Calculated properties

PET-OMat-S (machine-learned potential) run on Ta2Au (P-1) finished: cell volume per atom = 18.0 Å³ per atom
rev-vdW-DF2 run on BaMgAuZn (R3m), (11-20) surface, 9.4 Å film (remark: doubtful: it includes the strain energy of another functional's geometry) finished: surface energy = 0.70 J/m²
PET-OMat-S+D3(BJ) (machine-learned potential) run on HgIn2PbICl3 (Cm) finished: Voigt–Reuss–Hill shear modulus = 8.09 GPa, isotropic Young's modulus in the Voigt–Reuss–Hill (VRH) scheme = 21.08 GPa, maximum zone-centre vibrational frequency of the computational cell = 181.5 cm-1, excess enthalpy over a mechanical mixture of C2/m HgIn2PbCl4 and C2/m HgIn2PbI4 = 2.814 meV/atom, Poisson's ratio νH in the Hill approximation = 0.302, longitudinal wave velocity of the polycrystalline aggregate = 2.215 km s⁻¹
DFT-r2SCAN run on FeCo3Ni12 (Amm2) finished: magnetic moment = 1.10 μ_B/atom